DFT results

With r2SCAN+rVV10, we obtain for Mn3P2 (space group P42/mcm) a largest local moment of 3.78 μ_B, a magnetic polarization J of 0.00 T and a FM stabilisation energy against the most favourable competing order of -260 meV per magnetic atom.
Calculations on TlTaN2 (space group R-3m) with HSE yield a calculated band-gap energy of 0.48 eV.
With GGA-PBE, we obtain for Y$_{3}$AuI$_{3}$ (space group #11) a calculated band-gap energy of 0.00 eV.
With r2SCAN+U, we obtain for Mg$_{2}$NiTaO$_{6}$ (space group #146) a mean atomic volume of 10.3 A^3/atom.